Computed values

DFT-HSE06 predicts that the Sn_{Al} defect in a sheet of AlS (1 in 18) (remark: doubtful) has an ionization potential of 4.1 eV.
BLYP predicts that the (100) facet of TiNbO4 (I-4m2) (3.9 Å film) (remark: doubtful: it includes the strain energy of another functional's geometry) has a surface energy γ of 0.5 J m-2.
DFT-PBE predicts that the (100) facet of GaAl2NP2 (I-4m2) (7.3 Å film) has an average nearest-neighbor distance of 2.111 Å, a height difference between the highest and lowest nuclei in the film of 6.127 Å and a minimum interatomic distance of 1.876 Å.
DFT (LDA) gives the S_{Cl} defect in orthorhombic CaCl2 (Pnnm) (25% S) a cell spin magnetic moment of 1 μ_B and a maximum site-projected spin moment of 0.629 μ_B.
DFT-r2SCAN predicts that TiSnP2N6 (Imm2) has a hole conductivity effective mass (directional harmonic mean) of 0.897 m_0, a GH of 44.81 GPa, an aggregate Young's modulus Y (VRH) of 124.0 GPa, a maximum phonon frequency at Γ (simulation cell) of 1093 1/cm, a Hill-averaged Poisson ratio of 0.384 and a longitudinal wave velocity of the polycrystalline aggregate of 7.806 km/s.
PET-OMat-S (machine-learned potential) predicts that NiSiAs (F-43m) (remark: without LO-TO splitting) has a highest phonon wavenumber at q = 0 (without LO–TO splitting) of 227 1/cm.
DFT-PBE predicts that the (100) facet of ordered W0.5Mo0.5Si2 (C2/m) (7.8 Å film) has a density of states within about 0.2 eV of the Fermi energy of 0.541 states/eV per atom.
PET-MAD-S 1.6+D3(BJ) (machine-learned potential) gives the (010) facet of cotunnite SrF2 (3.8 Å film) a surface energy γ of 0.7 J m-2. Experimentally, SrF2 (fluorite, Fm-3m) has a surface energy of 0.26 J/m² (controlled cleavage).